Computed values

| Formula | System | Functional | Remark | Isotropic ⁸⁷Sr hyperfine coupling a [MHz] | Axial ⁸⁷Sr hyperfine coupling b (A∥ = a + 2b) [MHz] |
|---|---|---|---|---|---|
| monoclinic ZrO₂ | strontium dopant on a zirconium site next to a germanium dopant on a zirconium site, charge -1, spin 1/2, about C1 symmetry, nucleus: Sr with 7 O at 2.29 to 2.57 Å, part of the defect, 4.45 Å from the atom with the most spin | DD-PBE0 on HSE06 geometries | this charge is never the stable one; the isotropic part lacks core polarization | -7.80 | -2.10 |